compound & symmetry & system & theory & calculated energy band gap [eV] \\
\hline
Cu2TiS3 & C2/m & on the lattice of Cu2HfS3 & r2SCAN & 0.51 \\
Ag7 Ir1 & Fm$\bar{3}$m, No. 225 & biaxial ε$_∥$ = -1.5%, (001) plane & HSE06 & 0.00 \\